Cu(110) slab, initially bare, with F surface coverage of 1.4 atoms per square nanometre, reaction F(g) → F(surface), 0.72 nm² cell | r²SCAN+rVV10 (remark: this method missed its lab check) | mean reaction energy (from zero up to this coverage): -4.33 eV
low-density amorphous structure of InGaZnO4 at 4.75 grams per cubic centimetre, Zn atom (bonded to 4 O at 1.93 to 2.07 Å), defect-free, quenched sample 3 | LAK on r²SCAN geometries (remark: such values missed their lab check; a learned potential made the glass) | quadrupole coupling C_Q of ⁶⁷Zn: 18.4 MHz
shorted parallel-plate capacitor made of (0001)-oriented WZ Al0.67Sc0.33N and (111)-oriented, tantalum-terminated TaN electrodes, 8 cation planes thick, ordered alloy with zigzag chains of the rarer cation, rock-salt TaN strained to fit the film, abrupt single-domain model, planes counted from the interface that the polarization points away from | r²SCAN+rVV10 (remark: not checked against measurements; the electrode is strained by up to 5.4%) | mean cation Bader charge in cation plane 1: 2.19 e | mean cation Bader charge in cation plane 2: 2.23 e | mean cation Bader charge in cation plane 3: 2.23 e | mean cation Bader charge in cation plane 4: 2.23 e | mean cation Bader charge in cation plane 5: 2.23 e | mean cation Bader charge in cation plane 6: 2.23 e
(0001)-oriented β-Si3N4 with 6.0 NH2 and 6.0 NH surface species per nm², band of the rock of CH3 bonded to C (the lower in wavenumber of 2 such; 2 modes per cell) at the reacting site after the step N-H* + Hf(MeCp)2Me(OMe) → N-Hf(MeCp)2(OMe)* + CH4, 1.5 nm² cell | DFT (PBEsol) (remark: not checked against measurements; the product may have lower forms; rough, from few k-points) | infrared intensity (per cell, summed over both in-plane directions): 1.1 km/mol
baddeleyite-type HfO2, Ir_i center, net spin 1 μB at charge 0 and 0 μB at charge -1, in a metastable form at charge -1 | HISS (remark: one charge is never the lowest (negative U); such values missed their lab check) | relaxation energy (charge 0, from the geometry of charge -1): 1.41 eV | Huang Rhys factor (charge 0, from the geometry of charge -1): 47 | effective phonon energy (charge 0, along the 0/-1 configuration coordinate): 26 meV | relaxation energy (charge -1, from the geometry of charge 0): 1.48 eV | Huang Rhys factor (charge -1, from the geometry of charge 0): 47 | effective phonon energy (charge -1, along the 0/-1 configuration coordinate): 28 meV
PFO(ads) → PO(ads) + F(ads) on the Rh(211) surface | optB88-vdW//rev-vdW-DF2 (remark: the same calculation in rev-vdW-DF2 missed its lab check) | activation barrier from the adsorbed reactant: 0.73 eV
4-atom copper cluster adsorbed on the (2×1)-reconstructed Si(100) surface passivated by one OH and one H per dimer, with all OH aligned on one side of the row, lowest form found, unreacted with the surface | r²SCAN+rVV10 (remark: this method missed its lab check; an atom lies within the surface; rests on an intact structure that is metastable against reacting with the surface; the flat form isn't level) | energy per atom relative to the bulk metal: 1.30 eV | binding energy per atom against free atoms (positive if bound): 2.84 eV | energy to split into adsorbed clusters of 2 and 2 atoms: 1.05 eV
pristine (100) surface of TiN, reaction [CH3S]* + Ru(tmm)(CO)3 → [CH3S]Ru(tmm)(CO)2* + CO (Ru(tmm)(CO)3 = tricarbonyl(trimethylenemethane)ruthenium) at a full inhibitor layer of methanethiol (bound by MeSH → CH3S* + ½ H2; 6.2 per nm²), less one molecule per cell,, 1.78 nm² cell, gas at 10 Pa | transition-state theory on rev-vdW-DF2//r²SCAN+rVV10 (remark: not checked against measurements; an unconfirmed saddle; with estimated vibrations) | log10 of the net rate per site in s⁻¹, ignoring competing reactions (150 °C): -22.1 | log10 of the net rate per site in s⁻¹, ignoring competing reactions (250 °C): -18.3 | log10 of the net rate per site in s⁻¹, ignoring competing reactions (350 °C): -15.8